At the HSE06+D3(BJ) level, a 2D slab of InSbSSe2 (P3m1) (2 ML) (remark: doubtful) shows an electron affinity (EA) of 4.27 eV. At the DFT (PBEsol) level, germanium incorporated on the indium sublattice (Ge(In)) in SrLa2InN (P2/m) (1-in-6 replacement) shows a substitution energy E_sub of -0.38 eV. According to r2SCAN meta-GGA, BaAuSbTe3(010) surface (P2_1/m) (film thickness 11.1 Å) has a surface energy σ of 0.33 J m-2. According to TM, fcc Ag has a near-Fermi-level density of states (DOS, window half-width ≈ 0.2 eV) of 0.271 states/eV per atom and an average Fermi velocity of 13.90 10⁵ m/s. At the DFT (PBEsol) level, a 2D slab of CuF3 shows an electron affinity (EA) of 8.48 eV. At the HSE06 hybrid DFT level, Al4TiO8 (C2/m) shows a calculated largest gap near E_F of 4.260 eV and a calculated energy separation between the highest filled and lowest empty states of 4.260 eV. According to SCAN+rVV10, selenium incorporated on the copper sublattice (Se(Cu)) in CuAl2O4 (I4_1/amd) (1-in-4 replacement) (remark: doubtful: it includes the strain energy of another functional's geometry) has a substitution energy E_sub of 2.52 eV. At the MACE-MPA-0 (machine-learned potential) level, SrCaPt2SiGe5 (Amm2) shows a bulk modulus K of 76 GPa.